DFT results

| formula | symmetry | case | theory | result | experiment |
|---|---|---|---|---|---|
| ZrMo₅C₆ | P4/mmm | - | HSE06 | density of states within about 0.4 eV of the Fermi level 0.459 states/eV per atom | - |
| ordered Ti₄FeZn₀.₅Cd₀.₅ | I4/mmm | +1.5% strain along [001], no Poisson relaxation | r2SCAN | density of states within about 0.4 eV of the Fermi level 0.719 states/eV per atom; energy relative to the unstrained cell 1.854 meV/atom; uniaxial stress, positive in tension 2.360 GPa | - |
| ordered SnS₀.₃₇₅Se₀.₅Te₀.₁₂₅ | R3m | same cell size and shape as Ge₈S₃Se₄Te | r2SCAN | density of states within about 0.4 eV of the Fermi level 0.175 states/eV per atom | - |
| RuTiAl | I4mm | - | rev-vdW-DF2 | density of states within about 0.4 eV of the Fermi level 0.821 states/eV per atom; spin polarisation near the Fermi level 2.52 %; largest spin moment on one atom 0.446 μB | - |
| HfSnS₂Se₂ | P1̄ | - | r²SCAN+D3(BJ) | density of states within about 0.4 eV of the Fermi level 0.134 states/eV per atom | - |
| ZrCu₂Si₂ | Fmmm | - | HSE06 | density of states within about 0.4 eV of the Fermi level 0.200 states/eV per atom | - |
| MgCdRh2Ge | Cm | - | N12 | density of states within about 0.4 eV of the Fermi level 0.437 states/eV per atom; energy of mixing from Mg2Rh2Ge and Cd2Rh2Ge in the Immm structure -0.767 meV/atom | - |
| Nb₄CuAg | P4mm | - | rev-vdW-DF2 | density of states within about 0.4 eV of the Fermi level 0.818 states/eV per atom | - |
| MgSi | Pnma | - | r²SCAN+SOC | density of states within about 0.4 eV of the Fermi level 0.259 states/eV per atom | - |
| RhIn | R3̄m | - | MS1 | density of states within about 0.4 eV of the Fermi level 0.499 states/eV per atom | - |
| ZrTa2GaC2 | P63mc | - | SCAN | density of states within about 0.4 eV of the Fermi level 0.292 states/eV per atom | - |
| NbW₃Se₇Te | P3m1 | - | LDA | density of states within about 0.4 eV of the Fermi level 0.256 states/eV per atom | - |
| Sc₃SiN | P4/mbm | - | MS-B86bl | density of states within about 0.4 eV of the Fermi level 0.704 states/eV per atom | - |
| Ta₂TiSi₃C₆ | P3m1 | applied [0001]–[112̄0] shear of +3.6% | HISS | density of states within about 0.4 eV of the Fermi level 0.229 states/eV per atom; energy relative to the unstrained cell 2.805 meV/atom; shear stress 2.332 GPa | - |
| ZrMoTe₄ | Pmmn | - | r²SCAN+rVV10 | density of states within about 0.4 eV of the Fermi level 0.620 states/eV per atom | - |
| LaFeSi₂ | C2/m | - | LDA | density of states within about 0.4 eV of the Fermi level 0.789 states/eV per atom | - |
| ZrTi5Te4 | Cmmm | - | r²SCAN+D3(BJ) | density of states within about 0.4 eV of the Fermi level 0.686 states/eV per atom; highest zone-centre vibration of the computed cell 283.5 cm⁻¹; energy of mixing from Zr3Te2 and Ti3Te2 in the I4/mmm structure 21.65 meV/atom | - |
| θ-manganese mononitride | I4/mmm | ε_biax = +0.8% in the (001) plane | rev-vdW-DF2+SOC | density of states within about 0.4 eV of the Fermi level 0.477 states/eV per atom; largest spin moment on one atom 3.140 μB; largest orbital moment on one atom, in size 0.003 μB | unstrained MnN (θ, tetragonally distorted rocksalt, I4/mmm): ordered moment = 3.3 μB (for Mn, 298 K, neutron powder diffraction) |
| ordered Ba₀.₅Ca₀.₅Cu₂In | Pmm2 | - | r2SCAN | density of states within about 0.4 eV of the Fermi level 0.503 states/eV per atom; highest zone-centre vibration of the computed cell 206.7 cm⁻¹; energy of mixing from CaCu2In and BaCu2In in the Pmma structure 41.94 meV/atom | - |
| titanium aluminide | Cmcm | - | HSEsol | density of states within about 0.4 eV of the Fermi level 0.535 states/eV per atom; highest zone-centre vibration of the computed cell 449.2 cm⁻¹ | - |
| V₂Cr₂Mo | Amm2 | - | PBEsol | density of states within about 0.4 eV of the Fermi level 0.727 states/eV per atom; shear modulus (Hill average) 91.37 GPa; Young's modulus (Hill average) 243.9 GPa; highest zone-centre vibration of the computed cell 318.6 cm⁻¹; energy of mixing from V2Cr3 and V2Mo3 in the I4/mmm structure 33.49 meV/atom; Poisson's ratio (Hill average) 0.335 | - |
| ordered GeS₁.₂₅Se₀.₇₅ | Pm | same cell size and shape as Pt₄S₅Se₃ | r²SCAN+D3(BJ)-ATM+SOC | density of states within about 0.4 eV of the Fermi level 0.130 states/eV per atom | - |
| Ir₄NiPd₃Si₄ | I4̄2m | - | LDA | density of states within about 0.4 eV of the Fermi level 0.664 states/eV per atom | - |
| TaNb₂Si₂ | P4/mbm | - | HSE06 | density of states within about 0.4 eV of the Fermi level 0.422 states/eV per atom; shear modulus (Hill average) 129.2 GPa; Young's modulus (Hill average) 323.4 GPa; elastic constant C11 381.2 GPa; elastic constant C12 167.7 GPa; elastic constant C13 134.1 GPa | - |